[r²SCAN] ScGaO3 (C2/m): volume per atom = 11.8 Å^3/atom
[HSE06] ordered Cs1.5Rb0.5PbSi (I-4c2): calculated lowest direct bandgap = 1.34 eV, calculated band gap including spin-orbit coupling = 1.10 eV, mass density = 4.56 g/cm3, decomposition energy (negative if stable) = 32 meV/atom
[strained cells' stresses (r2SCAN+rVV10)] PbSnTe2 (R-3m): input longitudinal modulus for the AMSET calculation = 85 GPa
[r²SCAN] lithium metaborate (Pna2_1): formation energy = -2.56 eV/atom [measured: LiBO2 (P21/c): formation enthalpy = -246 kcal/mol (polycrystal, 298 K, solution calorimetry)]
[r²SCAN] La2FeN2 (I4/mmm) (remark: the magnetic order is undecided): max. atomic moment = 2.38 Bohr magnetons, μ_0M_s = 0.00 T, magnitude of the spin polarisation P at the Fermi energy = 0.00 %, E(lowest non-FM order) − E(FM) = -1 meV per magnetic atom
[AMSET without the carriers' screening of phonons (r2SCAN's bands fitted to HSE06's, with spin-orbit coupling)] Ga2MoO6 (P42/mnm): electron mobility at 900 K (AMSET) = 4 cm²/Vs, peak n-type thermoelectric power factor S²σ at 900 K from AMSET = 2.8 μW/(cm K²), n-type Seebeck coefficient S (10¹⁹ cm⁻³, 900 K, AMSET) = -392 μV/K, peak n-type ZT at 900 K with an assumed lattice thermal conductivity = 0.21, μ_e (AMSET, 900 K, second-best axis) = 2 cm²/Vs, intrinsic electron–polar-phonon scattering rate at 900 K = 551.9 per ps
[r²SCAN] Na4Sr(CN2)3 (Im-3m): static dielectric constant κ = 10.9
[r²SCAN] Rh2Si (Pnma): formation energy = -0.74 eV/atom
[r2SCAN+rVV10] (001) Cu2PaTe3 surface (Cmcm): surface energy = 0.50 J/m²
[r²SCAN] ZrNbB4 (P6/mmm): mass density = 6.47 g/cm3, decomposition energy (negative if stable) = -3 meV/atom, E_coh = 7.04 eV/atom, density of states at the Fermi energy = 0.23 per eV per atom
[r2SCAN+U+rVV10] WSCl2 (C2/m): calculated lowest direct bandgap = 2.46 eV
[r²SCAN] (110) DyLuIrAu surface (F-43m): electron work function = 3.48 eV